Calculated properties

We ran DFT-LDA on PbZnTe2 (space group #166) and found that its minimum optical phonon frequency ω_min at the Γ point (imaginary modes negative) is 54.55 1/cm. When ZrGeO4 (space group #13) is calculated with rigid-ion Morse (force field), the minimum optical phonon frequency ω_min at the Γ point (imaginary modes negative) is 95.78 1/cm.